Calculated properties

MACE-MPA-0 (machine-learned potential) run on InMgCa (P4/nmm), (100) facet, 4.4 Å film finished: surface formation energy = 0.66 J m-2
r²SCAN run on thortveitite-type yttrium disilicate, Mo atom occupying an Y lattice site, 1 in 6 finished: ΔE_sub = 6.37 eV